Computed values

* Li2PtIn in F-43m, no. 216: DFT (r2SCAN) (remark: not checked against measurements) spin-summed Fermi surface area 32.3 Å⁻², vF (Fermi-surface average) 10.0 ×10⁵ m/s, N(EF) 0.339 states/(eV atom)